DFT results

Q: What does PBE give for the Ni3Sn(100) surface (Pmmn) (6.4 Å thick layer)?
A: The work function is 4.7 eV.

Q: What does LDA give for the Ti2NP(11-20) surface (R-3m) (6.4 Å thick layer)?
A: The work function is 4.3 eV.

Q: What does PBEsol give for the (010) surface of Ta3B4 (Immm) (6.5 Å film)?
A: The work function is 4.7 eV.

Q: What does revPBE give for the CaF2-type cobalt disilicide(111) surface (15.3 Å thick layer)?
A: The work function is 4.9 eV.
As measured, CoSi2 (Fm-3m) has a work function of 4.4 eV (approximate mid-value of reported values).

Q: What does PBEsol give for the TaNbTe8(100) surface (P422) (19.4 Å thick layer)?
A: The work function is 4.7 eV.

Task: estimate the r2SCAN result for the Hf3Si2(100) surface (P4/mbm) (7.0 Å thick layer).
Answer: work function 3.9 eV

Q: What does PBEsol give for the RuRhAl2(110) surface (P4/mmm) (8.4 Å thick layer)?
A: The work function is 4.8 eV.

Task: estimate the PBEsol result for the α-titanium(0001) surface (P63/mmc) (9.2 Å thick layer).
Answer: work function 4.5 eV
Measurements on it find a work function of 4.45 eV (hcp, (0001) face).